Calculated properties

## CoNiCuGa$_2$ intermetallic (P3m1)
PET-OMat-S (machine-learned potential) results
elastic stiffness c44: 39.41 GPa
polycrystalline Poisson's ratio ν (Hill average): 0.328
polycrystalline P-wave velocity: 5.013 km s⁻¹
transverse wave speed c$_T$ in a polycrystalline solid: 2.535 km s⁻¹
Debye characteristic temperature from elastic data: 354.8 K

## CuNiGe4 (R-3m)
SevenNet-l3i5 (machine-learned potential) results
elastic stiffness c44: 12.56 GPa
polycrystalline Poisson's ratio ν (Hill average): 0.445
polycrystalline P-wave velocity: 3.788 km s⁻¹
transverse wave speed c$_T$ in a polycrystalline solid: 1.195 km s⁻¹
Debye characteristic temperature from elastic data: 159.5 K

## NiAlSb (nickel aluminum antimonide) (F-43m)
SG4 results
elastic stiffness c44: 49.54 GPa
polycrystalline Poisson's ratio ν (Hill average): 0.319
polycrystalline P-wave velocity: 5.178 km s⁻¹
transverse wave speed c$_T$ in a polycrystalline solid: 2.672 km s⁻¹
Debye characteristic temperature from elastic data: 345.9 K

## BaRuRhP$_2$ (barium ruthenium rhodium phosphide) (I-4m2)
SevenNet-l3i5 (machine-learned potential) results
elastic stiffness c44: 20.46 GPa
polycrystalline Poisson's ratio ν (Hill average): 0.328
polycrystalline P-wave velocity: 4.369 km s⁻¹
transverse wave speed c$_T$ in a polycrystalline solid: 2.210 km s⁻¹
Debye characteristic temperature from elastic data: 270.1 K

## SrPbSO$_6$ (P312)
PET-MAD-S 1.6 (machine-learned potential) results
elastic stiffness c44: 44.75 GPa
polycrystalline Poisson's ratio ν (Hill average): 0.300
polycrystalline P-wave velocity: 5.386 km s⁻¹
transverse wave speed c$_T$ in a polycrystalline solid: 2.878 km s⁻¹
Debye characteristic temperature from elastic data: 402.8 K

## In$_5$GaAs$_6$ (indium gallium arsenide) (P31m)
PET-MAD-S 1.6 (machine-learned potential) results
elastic stiffness c44: 23.21 GPa
polycrystalline Poisson's ratio ν (Hill average): 0.288
calculated Vickers hardness (empirical relation): 4.223 GPa
polycrystalline P-wave velocity: 4.128 km s⁻¹
transverse wave speed c$_T$ in a polycrystalline solid: 2.252 km s⁻¹
Debye characteristic temperature from elastic data: 247.9 K

## CsZnAs (P63/mmc)
PET-OMat-S (machine-learned potential) results
elastic stiffness c44: 9.87 GPa
polycrystalline Poisson's ratio ν (Hill average): 0.238
polycrystalline P-wave velocity: 3.174 km s⁻¹
transverse wave speed c$_T$ in a polycrystalline solid: 1.861 km s⁻¹
Debye characteristic temperature from elastic data: 193.2 K

## InAlO$_3$ (indium aluminum oxide) (R3m)
SevenNet-0+D3(BJ) (machine-learned potential) results
elastic stiffness c44: 94.56 GPa
polycrystalline Poisson's ratio ν (Hill average): 0.317
polycrystalline P-wave velocity: 7.154 km s⁻¹
transverse wave speed c$_T$ in a polycrystalline solid: 3.705 km s⁻¹
Debye characteristic temperature from elastic data: 554.1 K

## SrCoF6 (R-3m)
PET-OMat-S (machine-learned potential) results
elastic stiffness c44: 19.90 GPa
polycrystalline Poisson's ratio ν (Hill average): 0.361
polycrystalline P-wave velocity: 4.098 km s⁻¹
transverse wave speed c$_T$ in a polycrystalline solid: 1.913 km s⁻¹
Debye characteristic temperature from elastic data: 274.2 K

## NbW3Ti2C3 (P3m1)
PET-MAD-S 1.6 (machine-learned potential) results
elastic stiffness c44: 64.02 GPa
polycrystalline Poisson's ratio ν (Hill average): 0.323
polycrystalline P-wave velocity: 5.638 km s⁻¹
transverse wave speed c$_T$ in a polycrystalline solid: 2.880 km s⁻¹
Debye characteristic temperature from elastic data: 411.7 K

## Hf$_3$Pt$_2$ intermetallic (P-3m1)
PET-MAD-S 1.6 (machine-learned potential) results
elastic stiffness c44: 15.21 GPa
polycrystalline Poisson's ratio ν (Hill average): 0.433
polycrystalline P-wave velocity: 3.349 km s⁻¹
transverse wave speed c$_T$ in a polycrystalline solid: 1.149 km s⁻¹
Debye characteristic temperature from elastic data: 141.4 K

## half-Heusler TiPdGe
DFT (PBEsol) results
elastic stiffness c44: 76.92 GPa
polycrystalline Poisson's ratio ν (Hill average): 0.337
polycrystalline P-wave velocity: 5.484 km s⁻¹
transverse wave speed c$_T$ in a polycrystalline solid: 2.719 km s⁻¹
Debye characteristic temperature from elastic data: 353.5 K